Calculations on Nb2V [I4/mmm, #139] (lattice parameters set to VMo2 values) with HISS yield a density of states N(E) averaged over approximately E_F ± 0.2 eV of 1.081 states/eV per atom and a mean Fermi speed of 5.183 10⁵ m/s.
Calculations on Mg3ZnSe4 [R-3m] with optB86b-vdW yield a reciprocal of the direction-averaged inverse hole effective mass of 0.596 m₀.
With GGA-PBEsol, we obtain for SrCaS6 [P-4] a cell volume per atom of 20.3 A^3/atom.
With MACE-MPA-0 (machine-learned potential), we obtain for Sr6S5Se [C2/m, #12] (+2.25% (001) biaxial strain) (remark: without LO-TO splitting) a maximum zone-center phonon frequency (no LO-TO splitting) of 209 cm⁻¹.
With HSE06 hybrid DFT, we obtain for Zn3CaGe [I4mm, #107] (remark: doubtful: it includes the strain energy of another functional's geometry) a ΔE_f of -0.32 eV atom⁻¹.
Calculations on Ir2VTa [I-4m2, #119] with PET-OMat-S (machine-learned potential) (remark: without LO-TO splitting) yield a maximum zone-center phonon frequency (no LO-TO splitting) of 237 cm⁻¹.
With HSE06 hybrid DFT, we obtain for InScCO [R-3m, #166] a theoretical lowest direct bandgap of 0.626 eV.
With SevenNet-l3i5+D3(BJ) (machine-learned potential), we obtain for ordered Sr0.8Ba0.2S [I4/mmm, #139] a B_0 of 49 GPa.
Calculations on NiV5 [Cmmm, #65] (at 1.5 GPa) with r2SCAN meta-GGA yield a longest Ni bond length in the first coordination shell of 2.990 Å and a volume change of -0.728 %.
Calculations on Mg2Cd2HgTe5 [R3m] (-1.2% biaxial strain in the (0001) plane) with PET-OMat-S (machine-learned potential) yield a strain energy of 2.119 meV atom⁻¹ and a ⟨σ_∥⟩ (tension positive) of -0.778 GPa.
Calculations on Sn3S2SeTe3 [R3] with r2SCAN+rVV10 yield a density of states N(E) averaged over approximately E_F ± 0.2 eV of 0.197 states/eV per atom, a shear modulus (VRH average) of 13.40 GPa, a Hill-averaged Young's modulus of 34.90 GPa, an elastic constant C11 of 77.34 GPa, an elastic constant C12 of 33.12 GPa and an elastic constant C13 of 15.84 GPa.
With GGA-PBEsol, we obtain for Co3AlGe2 [P6/mmm, #191] a ΔE_f of -0.34 eV atom⁻¹.
Calculations on GaSiIO6 [P312] with GGA-PBEsol yield an elastic constant C13 of 149.4 GPa, an elastic constant C33 of 318.3 GPa, an elastic constant C44 of 110.7 GPa, a Poisson's ratio ν_H in the Hill approximation of 0.319, an isotropic aggregate V_P of 7.586 km/s and an isotropic aggregate V_S of 3.910 km/s.
Calculations on PtSeO4 [I-4, #82] with MACE-MPA-0 (machine-learned potential) yield a lowest optical phonon frequency at Γ (imaginary shown as negative) of 142.0 cm⁻¹.
With WC, we obtain for AlGaMgSeSTe2 [P1, #1] (+0.5% (010) biaxial strain) a theoretical lowest direct bandgap of 1.815 eV.
With HSE06 hybrid DFT, we obtain for AlGa5P4Sb2 [Pmm2, #25] (+1.5% biaxial strain in (001), no Poisson relaxation) (remark: without LO-TO splitting) a maximum zone-center phonon frequency (no LO-TO splitting) of 401 cm⁻¹.
With r2SCAN+rVV10+SOC, we obtain for PbMgS2 [C2/m] a theoretical band-gap energy of 0.85 eV.
With HSE06 hybrid DFT, we obtain for BaSrCa2Si2 [Pmn21] a ΔE_f of -0.47 eV atom⁻¹.
With HISS, we obtain for MgBaPH [P63mc, #186] a theoretical band-gap energy of 2.13 eV.
With PBEsol+D3(BJ), we obtain for CsPSSe2 [Immm, #71] (remark: doubtful: it relaxed to a cell whose proportions differ from the given one's by over 8%) an average electron effective mass of 0.49 m₀.
Calculations on ordered Ba0.8Sr0.2Te [R-3m, #166] with r2SCAN+D3(BJ) yield a cell volume per atom of 41.9 A^3/atom.
Calculations on Y6InSnC2 [Fm-3m] with DFT-LDA yield a cell volume per atom of 22.1 A^3/atom.
Calculations on MoTiSi4C6 [Pmm2, #25] with WC yield a density of states N(E) averaged over approximately E_F ± 0.4 eV of 0.243 states/eV per atom.
Calculations on GaNi9Ge2 [P-3m1, #164] with mBEEF yield a magnetic moment per atom of 0.14 Bohr magnetons per atom.
Calculations on Ga5ScN6 [Cm, #8] with PET-OMAD-S (machine-learned potential) yield a ΔE_f of -0.76 eV atom⁻¹.
With revPBE0, we obtain for aluminium(II) oxide [I4/mmm, #139] a theoretical lowest direct bandgap of 5.078 eV.
Calculations on TaLaAs2 [R-3m, #166] with rev-vdW-DF2 yield a density of states N(E) averaged over approximately E_F ± 0.2 eV of 0.402 states/eV per atom and a mean Fermi speed of 4.326 10⁵ m/s.
Calculations on BaGeAs2O8 [C2/m, #12] (+0.5% (001) biaxial strain) with HSE06+BSE yield an electron–hole binding energy of the lowest direct excitonic state of 0.733 eV, a lowest optically allowed excitonic transition energy of 4.450 eV and a refractive index at λ = 589 nm from the Bethe–Salpeter equation of 1.846.
With GGA-PBEsol, we obtain for HfSc2N3 [P-3m1, #164] (remark: doubtful: two programs disagree under PBEsol) a ρλ along the c-axis of 19.41 10⁻¹⁶ Ω m².
Calculations on Co2TaTiSi2 [Amm2, #38] (-2.4% (010) biaxial strain) with r2SCAN+SOC yield a density of states N(E) averaged over approximately E_F ± 0.2 eV of 0.708 states/eV per atom, a strain energy of 6.329 meV atom⁻¹ and a ⟨σ_∥⟩ (tension positive) of -3.171 GPa.
Calculations on ordered Pd2Ge0.5Si0.5 [P4mm, #99] (lattice parameters set to Ni4GeSi values) with vdW-DF3-opt2 yield a density of states N(E) averaged over approximately E_F ± 0.2 eV of 0.126 states/eV per atom.
Calculations on Mo3V [Immm, #71] with WC yield a cell volume per atom of 14.9 A^3/atom.